DFT results

| formula | space group | case | functional | remark | result | experimental value |
|---|---|---|---|---|---|---|
| SnSi3Ge4 | P-4m2 | -1.6% uniaxial strain along [001] | r2SCAN | - | effective mass of electrons 0.28 m₀ | - |
| Ni3Pt | P-6m2 | - | EAM (force field) | - | atomic volume 12 Å³ per atom | - |
| AgCu | P3m1 | - | AM05 | - | average DOS within approximately ±0.2 eV of the Fermi level 0.291 states/eV per atom; Fermi-surface average of v_F 11.17 10⁵ m/s | - |
| InAu2Sb3 | Imm2 | - | r2SCAN | - | average DOS within approximately ±0.2 eV of the Fermi level 0.418 states/eV per atom | - |
| GeIn | Pm-3m | on the lattice of PdIn | PBEsol | - | average DOS within approximately ±0.2 eV of the Fermi level 0.447 states/eV per atom; Fermi-surface average of v_F 13.86 10⁵ m/s; elastic stiffness constant C11 137.7 GPa; elastic stiffness constant C12 187.8 GPa; elastic stiffness constant C44 46.69 GPa | - |
| HfZrSe2Te2 | - | two-dimensional crystal, +1.2% biaxial strain in its plane | revPBE | doubtful | average DOS within approximately ±0.2 eV of the Fermi level 0.137 states/eV per atom | - |
| Ti2RuCu | P4mm | - | PET-OMat-S (machine-learned potential) | - | B_0 152 GPa | - |
| InGa3Se2S2 | P3m1 | at 1.5 GPa | PBE+D3(BJ) | without LO-TO splitting | top zone-centre optical mode 329 cm^-1 | - |
| In9Al2GaTe3Se9 | P31m | - | r2SCAN+D3(BJ)-ATM | - | calculated direct band gap 0.935 eV | - |
| Sn4S7Se | R3m | - | MACE-MPA-0 (machine-learned potential) | - | B_0 39 GPa | - |
| MnFe2Pt | P3m1 | - | SCAN | doubtful: it includes the strain energy of another functional's geometry | heat of formation 0.0 eV atom⁻¹ | - |
| CsLu2CAs | P4mm | - | PBE | - | atomic volume 33 Å³ per atom | - |
| KCuZrS3 | Cmcm | - | PET-OMAD-S+D3(BJ) (machine-learned potential) | - | atomic volume 19 Å³ per atom | - |
| InAl3O6 | R3 | +2% biaxial strain in the (0001) plane | GW (G0W0@PBEsol) | - | calculated E_gap 5.4 eV | - |
| HfSi3C2Ge2 | P3m1 | at 12 GPa | PBE | - | length of lattice vector a 3.103 Å; lattice constant c 13.48 Å; mass density 6.383 g cm⁻³; ⟨d_NN⟩ 2.076 Å | - |
| CoCu | P-6m2 | - | MACE-MPA-0 (machine-learned potential) | - | B_0 162 GPa | - |
| InGaS2Te | Imm2 | - | PET-MAD-S 1.6 (machine-learned potential) | without LO-TO splitting | top zone-centre optical mode 363 cm^-1 | - |
| Cs2PbMgBr6 | Pmm2 | - | PBE | - | heat of formation -1.8 eV atom⁻¹ | - |
| CaIn2C2 | P2/m | - | WC | - | atomic volume 18 Å³ per atom | - |
| Mg3GeO4 | Cm | - | rev-vdW-DF2 | - | heat of formation -2.2 eV atom⁻¹ | - |
| RuCoNi2Si8 | P4mm | -0.5% biaxial strain in the (001) plane | PET-OMat-S (machine-learned potential) | - | elastic strain energy 0.247 meV atom⁻¹; average in-plane normal stress (+ tensile, − compressive) -0.593 GPa | - |
| Mg7Li | P-6m2 | -1.5% biaxial strain in the (0001) plane, other dimensions held | SCAN | - | average DOS within approximately ±0.2 eV of the Fermi level 0.352 states/eV per atom | - |
| PtPdSi | P-62m | - | LDA | - | average DOS within approximately ±0.2 eV of the Fermi level 0.177 states/eV per atom | - |
| MgSnN2 (magnesium tin nitride) | R3m | - | LDA | - | B_0 126 GPa | - |
| Al2Ir | I4/mcm | on the lattice of Al2Cu | WC | - | calculated E_gap 0.0 eV | - |
| InGa3Te4 | P3m1 | -2% uniaxial strain along [1-100] | PBE+D3(BJ) | - | elastic strain energy 2.392 meV atom⁻¹; σ_uniaxial (tensile > 0) -1.189 GPa | - |
| PAsO4 | Pnma | -2.4% biaxial strain in the (001) plane | PBE+rVV10L | - | effective mass of electrons 1.11 m₀ | - |
| cuprite (dicopper oxide) | - | +2% uniaxial strain along [111] | rigid-ion Morse (force field) | without LO-TO splitting | top zone-centre optical mode 703 cm^-1 | unstrained Cu2O (Pn-3m): highest zone-centre phonon = 79 meV (Γ4- (Γ15-) mode) |
| Ta4GeAlC2 | P-6m2 | - | LDA | doubtful: it includes the strain energy of another functional's geometry | heat of formation -0.5 eV atom⁻¹ | - |
| HfVS4 | - | two-dimensional crystal | PBE | - | length of lattice vector a 3.455 Å; b lattice parameter 6.001 Å; ⟨d_NN⟩ 2.430 Å; vertical height h between the lowest and highest atoms 2.954 Å | - |
| NaHSO4 | P21/c | +1.2% shear strain between [100] and [010] | SCAN | - | calculated E_gap 6.4 eV | - |
| Fe2CoPt | Cmmm | on the lattice of Fe2CoNi | PBEsol | - | ⟨d_NN⟩ 2.475 Å; average distance from the Pt site to its 12 nearest neighbors 2.482 Å | - |